According to PBEsol, ScBN2 (P3m1) (remark: doubtful: the cell is unstable against strain in DFT) has an elastic constant C11 of -222.5 GPa, an elastic constant C12 of 535.6 GPa, an elastic constant C13 of 150.1 GPa, an elastic constant C33 of 415.3 GPa and an elastic constant C44 of -125.0 GPa.

According to PET-OMat-S (machine-learned potential), La3PbN2 (I4/mmm) has an elastic constant C11 of 98.84 GPa, an elastic constant C12 of 96.64 GPa, an elastic constant C13 of 46.76 GPa, an elastic constant C33 of 116.6 GPa and an elastic constant C44 of -12.52 GPa.